Computed values

Formula	Space group	Functional	Remark	Result
RbCuSe	P63/mmc	PBEsol	-	Debye temperature (elastic) 245.7 K
ZnBa3O4	No. 38	rSCAN	doubtful	m_h* (harmonic average over directions) 2.171 mₑ
Pt3Co4	No. 139	MACE-MPA-0 (machine-learned potential)	-	formation enthalpy 0.0 eV atom⁻¹
Al6Si5	No. 167	QSGW	-	calculated energy band gap 1.0 eV